Computed values

* InGaZnO<sub>4</sub> (amorphous, quench rate = 270 K/ps), O atom (bonded to 2 Ga and 1 Zn; 2.28 Å from the defect) at an O vacancy (charge +2; the missing O was bonded to 1 In, 1 Ga and 1 Zn; nearest metals Ga at 1.7 Å, Zn at 2.4 Å, In at 2.9 Å, Zn at 3.1 Å and In at 3.6 Å): r²SCAN (remark: such values missed their lab check; a learned potential made the glass; the structure isn't a minimum in HSE06) quadrupole coupling C_Q of ¹⁷O -6.31 MHz, field-gradient asymmetry η 0.84